DFT results

r2SCAN50 gives Ba2O4Si (space group P2_1/m, monoclinic) a calculated E_gap of 9.1 eV.
CAM-B3LYP gives the rubidium silver holmium fluoride Rb2AgHoF6 (space group I4/m, tetragonal) (on the lattice of Rb2NaHoF6) a largest single-site spin moment (m_max) of 3.926 Bohr magnetons.
r2SCAN+rVV10 gives CPbSi4 (space group P3m1, trigonal) a D(E) averaged from about 0.4 eV below to about 0.4 eV above EF of 0.167 states/eV per atom.
HSEsol predicts that BaSrZr2O6 (space group Pmm2) (on the lattice of BaSrTi2O6) has a calculated E_gap of 5.1 eV.
HSE06+BSE predicts that the yttrium scandium oxide Y3ScO6 (space group R-3, rhombohedral) (at 16 GPa) has a binding energy Eb of the lowest-energy direct exciton of 0.890 eV, a first bright exciton energy EX of 5.894 eV and a refractive index at 589 nm including excitonic effects of 2.068.
HSE06 hybrid DFT gives Ag3KS2Se2Zr (space group Cmm2, orthorhombic) (+3% biaxial strain in the (001) plane) a longest Se bond length in the first coordination shell of 2.792 Å and a lattice strain Δd/d0 of the (001) planes of -2.021 %.
HSE06 hybrid DFT gives BiP3Rh4S4 (space group P1, triclinic) (P1 order with 42% unlike pairs) a total-energy difference E − E(ordered R3) of -10.85 meV/atom.
DFT (PBEsol) gives Fe6PtPd (space group Fm-3m) (+0.5% uniaxial strain along [001]) a net spin moment of 2.1 μ_B/atom.
evGW0@r2SCAN gives C5H8Te3 (space group C2/c, monoclinic) a calculated E_gap of 2.4 eV.
DFT (PBEsol) gives the Ir-Zn compound Ir7Zn (space group Fm-3m, cubic) (remark: doubtful) a D(E) averaged from about 0.2 eV below to about 0.2 eV above EF of 0.747 states/eV per atom.
HSE06 hybrid DFT predicts that the Pt-Cu compound Pt5Cu (space group P-62m, hexagonal) has an enthalpy of formation of 0.0 eV atom⁻¹.
MACE-MPA-0 (machine-learned potential) gives Fe7Ni3 (space group C2/m) an enthalpy of formation of 0.0 eV atom⁻¹.
When Pu2Co (P-62m) is measured, a = 7.762, c = 3.649 Å (Fe2P (C22) type, Co-rich limit) and the density is 14 g/cm³ (Fe2P type, X-ray). DFT (PBEsol) gives the Pu-Co compound Pu2Co (space group P-62m, hexagonal) a cell length a of 6.928 Å, a lattice parameter c of 4.177 Å, a density of 15.70 g/cm3 and a mean nearest-neighbour distance of 2.681 Å.
DFT (PBEsol) gives the lanthanum fluoride LaF3 (space group P6_3/mmc, hexagonal) (+2% uniaxial strain along [0001]) an average strain perpendicular to the loading direction of -0.399 %.
DFT (PBEsol) gives B2 RuV (+2.4% uniaxial strain along [111], other dimensions held) a D(E) averaged from about 0.2 eV below to about 0.2 eV above EF of 1.732 states/eV per atom, an average Fermi velocity of 2.881 10⁵ m/s, an energy relative to the unstrained structure of 8.852 meV/atom and a longitudinal stress in uniaxial tension (+) or compression (−) of 9.181 GPa.
r2SCAN meta-GGA predicts that the Zr-Bi compound Zr5Bi (space group Cmmm, orthorhombic) has a volume of 23 Å3/atom.